DFT results

a shorted capacitor of tetragonal (P4mm) PbZr0.5Ti0.5O3 (001) between Ru(0001) electrodes, 11 cation planes thick, ending in (Zr,Ti)O2, ordered alloy, hcp Ru strained to fit the film, abrupt single-domain model, planes counted from the interface that the polarization points away from by r²SCAN+rVV10 (remark: not checked against measurements) → layer-averaged cation Bader charge (cation layer 7) 2.46 e, layer-averaged cation Bader charge (cation layer 8) 1.40 e, layer-averaged cation Bader charge (cation layer 9) 2.45 e, layer-averaged cation Bader charge (cation layer 10) 1.38 e, layer-averaged cation Bader charge (cation layer 11) 2.20 e